Pd5Au2 in C2/c | r2SCAN | EFG Vzz (Au): -0.65 ×10²¹ V/m² | quadrupole asymmetry parameter for gold: 0.97 | Au quadrupolar coupling constant CQ (absolute value): 8.56 MHz | frequency of the uppermost Au NQR line: 4.90 MHz
Sr2BiGaO6 in I4/m, no. 87 | HSE06+SOC | intrinsic carrier concentration at 900 K: 2e+15 cm^-3
K4Rh3IrO8 in R-3m, no. 166 | r2SCAN | EFG Vzz (Rh): -1.31 ×10²¹ V/m² | quadrupole asymmetry parameter for rhodium: 0.44 | EFG Vzz (Ir): 1.60 ×10²¹ V/m² | quadrupole asymmetry parameter for iridium: 0.00 | Ir quadrupolar coupling constant CQ (absolute value): 31.5 MHz | frequency of the uppermost Ir NQR line: 15.7 MHz
Mn(BF4)F in C2/c, no. 15 | r2SCAN+SOC | magnetocrystalline anisotropy coefficient: 0.0014 MJ/m³ | E_MCA: 0.0008 meV per magnetic atom